Calculated properties

modified spinel Mg2SiO4, gap: HSE06, wavelength: 589, thickness: 500 by an independent-particle absorption spectrum (r2SCAN, shifted to HSE06's gap) => calculated absorption onset relative to the band gap 0.19 eV, RI at 589 nm 1.67, Δn at 589 nm 0.010; vs experiment: refractive index = 1.702 (β, polycrystal, at 589 nm, mean index, very fine-grained pseudo-isotropic sample); Mg2SiO4 (forsterite, Pnma): size of the birefringence = 0.035 (at 589 nm, gamma minus alpha)
CuGa2O2(PO4) [C2/c], gap: HSE06, wavelength: 589, thickness: 500 by an independent-particle absorption spectrum (r2SCAN, shifted to HSE06's gap) => calculated absorption onset relative to the band gap 1.75 eV, RI at 589 nm 1.55, Δn at 589 nm 0.113